Task: estimate the Boltzmann equation in the hybrid HSE06 result for monoclinic lutetium oxide fluoride.
Answer: κ$_{C}$/(κ$_{P}$ + κ$_{C}$) at room temperature (phonon BTE, HSE06) 4.15 %, κ$_{ph}$ anisotropy ratio (max/min, 300 K, HSE06-BTE) 1.67, κ$_{L}$ along the lowest-κ direction at room temperature (HSE06, BTE) 5.27 W m⁻¹ K⁻¹, mean frequency-normalised phonon linewidth at room temperature from HSE06 Boltzmann transport 2.08 % and average lattice thermal conductivity at room temperature (HSE06) 7.13 W m⁻¹ K⁻¹